Computed values

hybrid DFT (HSE06) gives LiHo3Ge2O8F2 [C2/c] a ΔEf of -3.02 eV atom⁻¹. Boltzmann equation in the hybrid HSE06 predicts that orthorhombic CuGeAsSe [#31] (temperature: 300) (remark: k-mesh untested) has a HSE06-BTE ⟨κl⟩ at 300 K of 7.52 W/m-K, a min. principal κL (300 K, BTE, HSE06) of 6.34 W/m-K and a HSE06 Boltzmann-transport lattice thermal conductivity anisotropy (highest/lowest direction) at 300 K of 1.43. QSGW predicts that Sr2Sb2O7 weberite has a computed electronic band gap of 5.31 eV. Experiment gives it a band gap of 4.0 eV (weberite). DFT (r2SCAN) predicts that triclinic BaGa2SiS6 [#1] has a bulk modulus K of 37 GPa. hybrid DFT (HSE06) predicts that orthorhombic LaYO3 [#73] has a ΔEf of -3.59 eV atom⁻¹. hybrid DFT (HSE06) gives trigonal ordered Hg0.5Zn0.5S [#156] a ΔEf of -0.57 eV atom⁻¹. DFT (r2SCAN) predicts that chalcopyrite CdSnP2 has a r2SCAN electron-phonon coupling constant λ at a doping of 0.05 holes per atom of 0.193, a r2SCAN logarithmically averaged phonon energy ħω_log at a doping of 0.05 holes per atom of 13.2 meV, a r2SCAN superconducting transition temperature from anisotropic theory with 0.05 holes per atom of 0.0 K and a superconducting Tc at 0.05 holes/atom (r2SCAN) of 0.0 K. DFT (r2SCAN) gives the (110) surface of Gd3AlO6 [Cmc21] an ionization potential (IP) of 5.11 eV.